compound  symmetry  system  method  substitution energy [eV]
CrCo2Si  Fm-3m  Nb substituting for Cr, 1 in 8  DFT-r2SCAN  -0.45